In experiments on unstrained AlP (cubic, F-43m), the band gap is 2.42 eV.
Task: estimate the LDA result for zinc-blende AlP (F-43m) (+1% biaxial strain in the (110) plane).
Answer: calculated electronic band gap 1.49 eV

Q: What does HSE give for Sc2InAl2GaN6 (Pm)?
A: The calculated electronic band gap is 2.88 eV.

Q: What does evGW@r2SCAN give for trigonal ordered Mg₀.₅Hg₀.₅Se₀.₇₅Te₀.₂₅ (P3m1) (+2% biaxial strain in the (0001) plane)?
A: The calculated electronic band gap is 0.78 eV.

Q: What does r²SCAN give for tetragonal Ba-Cu-In compound BaCuIn₃ (I4̄m2)?
A: The calculated electronic band gap is 0.00 eV.

Task: estimate the WC result for orthorhombic LuGeNO₂ (Imma).
Answer: calculated electronic band gap 1.65 eV

Q: What does LDA give for orthorhombic ordered Sn₀.₂₅Si₀.₇₅ (Pmma) (-1% uniaxial strain along [001])?
A: The calculated electronic band gap is 0.00 eV.

Q: What does PBE0 give for orthorhombic ordered MgTe₀.₇₅Se₀.₂₅ (Pmm2)?
A: The calculated electronic band gap is 3.53 eV.

Q: What does GW (G0W0 from HSE06) give for Ga2Al2PAs3 (Amm2)?
A: The calculated electronic band gap is 2.04 eV.